rhombohedral RbLi2P (space group R-3m, #166); PBEsol+D3(BJ); volume 21.8 Å³/atom
rhombohedral AgLi4NBr2 (space group R-3m, #166); MACE-MPA-0 (machine-learned potential); lowest optical phonon at the zone centre (negative if imaginary) 32.63 cm⁻¹
orthorhombic VMoIrCu (space group Pmmm, #47); r²SCAN; density 12.36 g/cm³; mean distance to the nearest neighbour 2.634 Å; lattice constant a 3.667 Å; lattice constant b 3.783 Å; lattice constant c 3.901 Å; mean distance from the Cu site to its 12 nearest neighbours 2.676 Å
orthorhombic Cs2AgTaSe4 (space group Fddd, #70), +2% axial strain in the [010] direction; GGA-PBEsol; lowest optical phonon at the zone centre (negative if imaginary) 14.35 cm⁻¹; mean electronic relative permittivity 4.531; long-wavelength refractive index (mean over directions) 2.129
trigonal Cu2InSb2 (space group P-3m1, #164); GGA-PBEsol; bulk modulus 63 GPa
YCO (space group C2/m); HSE; mean distance from the Y site to its 4 nearest neighbours 2.253 Å
tetragonal HfAl2Mn3 (space group P4/mmm, #123), [100], [001] shear strain component = +5.4%; MACE-MPA-0 (machine-learned potential) (remark: without LO-TO splitting); top optical phonon 272 cm-1
tetragonal Ba2SrSc (space group P4mm, #99); optB88-vdW; bulk modulus 14 GPa
orthorhombic Sn5Si2C (space group Cmm2, #35); r²SCAN; volume 25.5 Å³/atom
tetragonal IrRh2Al3 (space group P4/mmm, #123); GGA-PBEsol; density of states within about 0.2 eV of the Fermi level 0.282 states/eV per atom; shear modulus (Hill average) 113.2 GPa; Young's modulus (Hill average) 290.7 GPa; elastic constant C11 354.0 GPa; elastic constant C12 157.3 GPa; elastic constant C13 161.4 GPa
WTa2 (space group P-1); r²SCAN; lowest optical phonon at the zone centre (negative if imaginary) 104.7 cm⁻¹
cubic BaCd2 (space group Fd-3m, #227), keeping the BaIn2 lattice; HSE; density of states within about 0.2 eV of the Fermi level 0.814 states/eV per atom
hexagonal Ti3Ir2Ga3 (space group P-62m, #189); r²SCAN; energy of formation -0.72 eV/atom
monoclinic MoAu2 (space group C2/c, #15); GGA-PBEsol; volume 16.2 Å³/atom
W2IrRh (space group P4/mmm); HSE (remark: doubtful: it includes the strain energy of another functional's geometry); energy of formation -0.28 eV/atom
tetragonal Y3Ru2Cu (space group P4/mmm, #123); PET-OMat-S (machine-learned potential); elastic constant C44 31.94 GPa; Poisson's ratio (Hill average) 0.326; longitudinal speed of sound in a polycrystal 4.352 km/s; transverse speed of sound in a polycrystal 2.209 km/s; elastic Debye temperature 270.7 K